Simulation summary

Formula  Symmetry  Case  Functional  Remark  Log10 of the diffusivity in m²/s (100 °C)  Log10 of the diffusivity in m²/s (400 °C)  Log10 of the diffusivity in m²/s (800 °C)  Activation energy of diffusion (Arrhenius slope at 400 °C) [eV]  Log10 of the diffusion prefactor D0 in m²/s (400 °C)
tantalum(III) nitride  P-62m  interstitial Ar (Ar_{i}) diffusion, Ar kicks out N and occupies its site en route, parallel to [001], the direction of fastest transport  RPBE + harmonic transition-state theory on rescaled r²SCAN geometries and vibrations  not checked against measurements; the small cell strains the interstitial, raising its energy; the small cell strains the saddle, raising its energy; one saddle of the network is mostly a move of host atoms, with an assumed prefactor; a lower path may have been missed; most of the impurity would be trapped at vacancies, so a measured diffusivity would be lower  -44.3  -27.0  -19.0  2.88  -5.5
tantalum disilicide  P6_222  interstitial O (O_{i}) diffusion, fast-diffusion direction, parallel to the (001) plane  RPBE + harmonic transition-state theory on rescaled r²SCAN geometries and vibrations  not checked against measurements; reaching this path from the most stable site may cost more  -12.5  -9.8  -8.6  0.44  -6.5